Simulation summary

Er2Pd2Pb (P4/mbm, tetragonal) by r2SCAN meta-GGA => average Bader charge of Er 1.60 e, average Bader charge of Pd -1.28 e, average Bader charge of Pb -0.64 e
WRh3Ir2 (Pmmn, orthorhombic) by r2SCAN meta-GGA => real part ε_1 of the complex permittivity for 633 nm light -5.7, dielectric loss factor ε″ at 633 nm wavelength 41
NaZnSbSe3 (P2_1/m, monoclinic) by r²SCAN+rVV10 => centroid of the occupied Se 4p PDOS (E_VBM = 0) -2.22 eV
YScIn (I4mm, tetragonal) by r2SCAN meta-GGA => interband ε_2 at 0.5 eV 19, interband ε_2 at 0.75 eV 44, interband ε_2 at 1 eV 28, interband ε_2 at 1.25 eV 29, interband ε_2 at 1.5 eV 22, interband ε_2 at 2 eV 16
KNaNpCl6 (P-31c, trigonal) by r²SCAN+U => K 3p electron count per atom (filled states) 6.0, centroid of the occupied K 3p PDOS (E_VBM = 0) -11.46 eV, Np 6d electron count per atom (filled states) 2.1, Np 5f electron count per atom (filled states) 3.8, centroid of the occupied Np 5f PDOS (E_VBM = 0) -0.73 eV, Cl 3p electron count per atom (filled states) 5.4
Sc2InAl (I4/mmm, tetragonal) by r2SCAN meta-GGA => bare plasma frequency ω_pl 3.71 eV, Fermi velocity v_F (rms) 4.49 ×10⁵ m/s, ρ_0λ product 18.1 ×10⁻¹⁶ Ω m², minimum plasma energy ħω_p 3.67 eV, highest plasma frequency ω_p in any direction 3.77 eV, resistivity–mean free path product along the best axis 17.7 ×10⁻¹⁶ Ω m²
PdPtAuSn (I-4m2) by r2SCAN meta-GGA (remark: metallic, and in good metals electrons carry most of the heat) => ratio of bulk modulus to shear modulus 11.7, speed of sound (longitudinal) 3.51 km/s, shear sound velocity 0.97 km/s, average sound speed v_avg 1.11 km/s, T_Debye 129 K, minimum lattice thermal conductivity 0.46 W/m·K
PtSe2 (Pnma) by r2SCAN meta-GGA => non-SOC r2SCAN band gap 0.07 eV; vs lab value: PtSe2 (1T, P-3m1): band gap 0.62 eV (film, bilayer, scanning tunneling spectroscopy)
Sc3Ru2Ir (P4/mmm, tetragonal) by r2SCAN meta-GGA => EFG V_zz (Ru) 0.42 ×10²¹ V/m², asymmetry parameter η of the Ru EFG tensor 0.00, Ru quadrupolar coupling magnitude 4.69 MHz, highest ν_NQR(Ru) 1.41 MHz
Sr4As2Se (Fd-3m) by r²SCAN+rVV10 => electron density-of-states effective mass 0.35 m0, CB effective density of states at 300 K 5.2e+18 per cm³, energy offset of the second conduction band from the first 1.07 eV, hole effective mass m_h* 4.0 m0, valence-band density-of-states effective mass 15 m0, VB effective density of states at 300 K 1.4e+21 per cm³
Pd2Sn (Pnma) by r2SCAN meta-GGA => Pd 4d electron count per atom (filled states) 9.4, occupied Pd 4d band center relative to the Fermi level -3.28 eV, Sn 5s electron count per atom (filled states) 1.3, occupied Sn 5s band center relative to the Fermi level -8.35 eV, Sn 5p electron count per atom (filled states) 2.6, occupied Sn 5p band center relative to the Fermi level -4.07 eV
Zr3AlC2 MAX phase by r2SCAN meta-GGA => bulk modulus B_0 150 GPa
Y2Ru3Ir (P6_3/mmc, hexagonal) by r2SCAN meta-GGA => bare plasma frequency ω_pl 3.88 eV, Fermi velocity v_F (rms) 3.68 ×10⁵ m/s, ρ_0λ product 13.0 ×10⁻¹⁶ Ω m², minimum plasma energy ħω_p 3.52 eV, highest plasma frequency ω_p in any direction 4.52 eV, resistivity–mean free path product along the best axis 8.79 ×10⁻¹⁶ Ω m²
double perovskite Mn2FeSbO6 by r²SCAN+U => bulk modulus B_0 186 GPa
Rb3Ir2H9 (P6_3/mmc, hexagonal) by r2SCAN meta-GGA => cell volume per atom 16.4 Å³/atom
Mg2Ag3Au4 (C2/m, monoclinic) by r2SCAN meta-GGA => reflectivity at 450 nm 66 %, reflectivity at 550 nm 78 %, reflectivity at 633 nm 86 %, reflectivity at 650 nm 87 %